Simulation summary

r²SCAN+rVV10 predicts that Fm-3m VN(100) on P-3m1 ZrTe2(0001) has an interfacial work of separation of 0.625 J/m^2, a shortest nearest-neighbour distance across the interface of 2.98 Å and a contact potential of -1.24 eV.
r²SCAN+rVV10 gives a Fm-3m LaSb(100)/I-42d MgGeP2(110) junction (remark: this method failed a lab check: work of separation) an interfacial work of separation of 0.818 J/m^2.